Computed values

crystal & space group & case & method & result \\
\hline
As1 Ga2 In2 N3 & R3m, rhombohedral & Zn on the In site (Zn(In)) (4-fold site), 1 in 8 & DFT-r2SCAN & unit cell dimension a 3.513 angstrom; c lattice constant 35.31 angstrom; doped-site bond distance d_avg, averaged over the 4 nearest neighbours 2.084 angstrom; relative variation of the volume per atom -2.206 % \\
Sr₂ZrTiO₆ (strontium zirconium titanium oxide) & C2/m, monoclinic & Rb on the Sr site (Rb(Sr)), 1 in 6 & DFT-r2SCAN & unit cell dimension a 9.857 angstrom; lattice constant b 5.696 angstrom; c lattice constant 5.709 angstrom; doped-site bond distance d_avg, averaged over the 5 nearest neighbours 2.861 angstrom; relative variation of the volume per atom 1.251 % \\
beryllium diphosphide & C2/c, monoclinic & - & DFT-r2SCAN & unit cell dimension a 10.04 angstrom; lattice constant b 10.04 angstrom; c lattice constant 7.924 angstrom \\
Ta5NbRh2 & P-4m2 & Ti substituting for Nb, 1 in 4 & DFT-r2SCAN & unit cell dimension a 5.144 angstrom; c lattice constant 5.112 angstrom; doped-site bond distance d_avg, averaged over the 14 nearest neighbours 2.976 angstrom; relative variation of the volume per atom -0.361 % \\